Calculated properties

Ta3MoSi2C2 (space group P3m1); rev-vdW-DF2; electronic DOS in a window of about ±0.2 eV centered on the Fermi energy 0.332 states/eV per atom
Ti3Mo2WB6 (space group C2); DFT-PBEsol; compression modulus 286 GPa
ZnZr₃N (space group #47); MACE-MPA-0 (machine-learned potential); lowest q = 0 optical phonon frequency ν_opt (minus sign if imaginary) 92.93 1/cm
ordered Ba₀.₅Ca₀.₅InAlTe₄ (space group #89), biaxially strained by -2% in the (001) plane; DFT (r2SCAN); lowest q = 0 optical phonon frequency ν_opt (minus sign if imaginary) 41.95 1/cm; mean clamped-ion dielectric constant 7.617; long-wavelength index of refraction (isotropic average) 2.760
CrB-type zirconium monosilicide, +3% biaxial strain parallel to (010), zero out-of-plane strain; hybrid DFT (HSE06); electronic DOS in a window of about ±0.2 eV centered on the Fermi energy 0.240 states/eV per atom; energy difference ΔE with respect to the unstrained lattice 34.70 meV per atom; mean in-plane stress (negative in compression) 9.842 GPa
SnF₂ (tin difluoride) (space group #12); rVV10; calculated min. direct gap 2.553 eV
ordered Ga₂Si₀.₅Ge₀.₅S (space group #82); hybrid DFT (HSE06); calculated bandgap 1.83 eV
CsLiCdF₆ (space group #149); DFT-PBEsol; lowest q = 0 optical phonon frequency ν_opt (minus sign if imaginary) 53.23 1/cm